Pt3Ge (I4/mcm) | HSE12s | calculated band gap: 0.0 eV
TiRhAs (F-43m) | HSE06 | calculated band gap: 1.7 eV
CdHg2Zn2S5 (R3m), (11-20) face, 8.0 Å thick film | HSE06 | calculated band gap: 2.3 eV
Mn2NiAs (F-43m) | PBEsol | calculated band gap: 0.0 eV
Sc5Ag4Al (P4/mmm), (110) surface, 9.6 Å film | HSE06 | calculated band gap: 0.0 eV
MgAg3, (0001)-oriented slab, ca. 7 Å thick, outermost silver exchanged for zinc | HISS | calculated band gap: 0.0 eV
CoCu3Al (I4mm) | PBEsol+DMFT | calculated band gap: 0.0 eV
Fe6PdNi5 (Cmmm) | HSE12s | calculated band gap: 0.0 eV
Pt3Ni, (100) film, about 8 Å thick, with W for the outermost Ni | HISS | calculated band gap: 0.0 eV
MgBeSn2As4 (I-4), (100) surface, 5.8 Å film | HISS | calculated band gap: 1.2 eV
calcium metagermanate (CaGeO3) (C2/c), (001) face, 5.4 Å thick film | r2SCAN | calculated band gap: 3.7 eV
niobium oxide arsenate (NbAsO5) (P4/n), (100) face, 13.2 Å thick film | r2SCAN | calculated band gap: 2.8 eV
CaPtGe (Imm2), (100) face, 4.3 Å thick film | PBEsol | calculated band gap: 0.0 eV
In2PBi (I-42d), (110) surface, 6.7 Å film | PBEsol (remark: doubtful: the gap is so narrow that the bands may be crossed or inverted) | calculated band gap: 0.1 eV
Sb2SSeTe (C2/m), two-dimensional structure, 2 layers thick | HSE06+D3(BJ) | calculated band gap: 0.6 eV
VSnS4 (C2/m), sheet, 1 layer | LDA | calculated band gap: 0.0 eV